Simulation summary

formula, symmetry, case, functional, remark, result
ReO3-type WO₃, -, "(110) biaxial strain, ε = -1%", PBE, -, total energy per atom referenced to zero strain 4.124 meV per atom; mean in-plane stress σ∥ (positive = tensile) -4.480 GPa
TiSiO₄, F4̄3m, "(001) biaxial strain, ε∥ = +1.5%, ε⊥ = 0", SevenNet-0+D3(BJ) (machine-learned potential), -, total energy per atom referenced to zero strain 7.040 meV per atom; mean in-plane stress σ∥ (positive = tensile) 3.517 GPa
TiO2, Pnma, +2.25% shear strain between [100] and [001], GFN1-xTB (tight binding), doubtful: it relaxed to a cell whose proportions differ from the given one's by over 8%, total energy per atom referenced to zero strain 0.366 meV per atom; shear stress component 0.347 GPa
ordered AlP₀.₅As₀.₅, Pm, uniaxial [010] strain of +0.8%, GFN1-xTB (tight binding), -, total energy per atom referenced to zero strain 0.378 meV per atom; uniaxial stress (tension positive) 0.702 GPa